RPBE on r²SCAN geometries predicts that vacancy-mediated migration of Ga in titanium disilicide (Fddd, No. 70) (substitutional on the Si site, paired with V_Si, lattice parameters a < b < c) (remark: not checked against measurements) has a solute–vacancy binding energy (positive = attractive) of 0.12 eV. LAK on r²SCAN geometries predicts that an O atom (bonded to 1 Ga and 2 Zn; 3.54 Å from the defect) at interstitial H (charge -1; as a hydroxyl; nearest metals Zn at 2.5 Å, Zn at 2.7 Å, Zn at 2.8 Å, Ga at 2.9 Å and Ga at 3.0 Å) in amorphous gallium-zinc oxide (1:2 Ga:Zn) (remark: such values missed their lab check; a learned potential made the glass; it may ionize in a larger cell; metals trap two of the electrons, and in HSE06 such forms are almost never as stable as charge +1) has an oxygen-17 quadrupolar coupling C_Q of 2.43 MHz. HSE06 on r²SCAN geometries gives a Ga atom (bonded to 4 O at 1.82 to 1.88 Å) in low-density amorphous structure of InGaZnO4 at 5.53 grams per cubic centimetre (sample 4, generated by quenching, no defect introduced) (remark: such values missed their lab check; a learned potential made the glass) a nuclear quadrupole coupling constant C_Q of ⁷¹Ga of 26.4 MHz. PBEsol ΔSCF on HSE06 geometries gives an added O atom (bonded to 1 H at 0.96 Å and 1 Si at 1.64 Å with an angle of 119°; 0.6 Å into the amorphous SiO2 from the interface) at a Si dangling bond (backed by three Si, a model of the Pb1 centre) with added OH (charge 0; 0.5 Å into the amorphous SiO2 from the interface) in a stack of SiO2/Si(001) stack (remark: atoms' shifts narrowly missed their lab check; one small model of the interface) an O 1s core-electron binding energy shift (ΔCEBE), zeroed at the interior average of the amorphous SiO2 film without the defect of -1.19 eV, an initial-state contribution to the O 1s core-level shift relative to the mean line position inside defect-free amorphous SiO2 of -0.33 eV and a final-state shift ΔE_FS(O 1s) vs. the mean line inside a-SiO2 without the defect of -0.86 eV. LC-ωPBE-D3(BJ)/SMD//B3LYP-D4 gives the aqueous cleavage of the Si-O bond of Si(OH)3-OAl(OH)3⁻ (a cluster model of a silicate of Al) by H3PO4 (3 extra explicit H2O, [etchant] = 1 M, associative pathway) (remark: this method missed its lab check; includes the metal's uptake of water; the metal may hold too few waters; forms with a further bridge, which can be much lower, were left out) a ΔG of the reactant complex vs. separated reactants (25 °C) of -18.5 kJ mol⁻¹, a Gibbs free energy of the first transition state (Si-O bond formation) relative to the separated reactants at 25 °C of 52.6 kJ mol⁻¹, a ΔG of the first intermediate (adduct) vs. separated reactants at 25 °C of 37.4 kJ mol⁻¹, a G_rel of the 2nd TS (H transfer, 25 °C, reference: reactants at infinite separation) of 43.3 kJ mol⁻¹, a free energy of intermediate 2 (an adduct) with respect to the isolated reactants at 25 °C of 38.9 kJ mol⁻¹ and a ΔG(separated reactants → Si-O cleavage TS3) at 25 °C of 55.8 kJ mol⁻¹. r²SCAN+rVV10 gives an unsupported 6-cation-layer HfO2 (101) slab cleaved from the tetragonal P42/nmc phase (Miller indices based on a 3.6 × 3.6 × 5.2 Å unit cell, unpassivated, 2 Nd_Hf + 1 V_O per 45 Å² cell, Nd in the surface cation layer) (remark: this method missed its lab check; the doped film is only metastable; includes the doped film's leaving its phase with the dopants in the middle) a segregation energy from the film's middle (negative if favorable) of -0.461 eV per Nd. DFT (r2SCAN) gives an O atom (bonded to 2 In and 2 Zn; 2.75 Å from the defect) at an O vacancy holding one H (charge +1; as H on metal; the missing O was bonded to 1 In and 2 Zn; nearest metals Zn at 1.8 Å, Zn at 1.9 Å, In at 2.8 Å, Zn at 2.8 Å and Zn at 3.3 Å) in a-In–Ga–Zn–O with cation ratio In:Ga:Zn = 1:1:2 (remark: not checked against measurements; a learned potential made the glass; without the cell's charged background, about 0.2 eV higher per unit of positive charge; with the core hole its sign may differ) an O 1s binding energy shift without final-state effects, relative to the O average in the defect-free film of 0.25 eV and an initial-state O 1s core-level binding energy shift relative to the same atom in the defect-free structure of 0.21 eV. harmonic transition-state theory on RPBE//rev-vdW-DF2 predicts that the elementary step CCCC* → 2C2* on the Mo(321) surface has a base-10 logarithm of the forward reaction rate constant in s⁻¹ at 200 °C of 11.0, a base-10 logarithm of the forward reaction rate constant in s⁻¹ at 300 °C of 11.3, a base-10 logarithm of the forward reaction rate constant in s⁻¹ at 400 °C of 11.6 and a lg(k_rev/s⁻¹) at 300 °C, site-normalised, unit coverages of 1.3.